Computed values

DFT-r2SCAN run on rhombohedral Sc₅Zr₃N₈ (R3̄m, No. 166) finished: resistivity times mean free path along worst axis = 12.8 ×10⁻¹⁶ Ω m²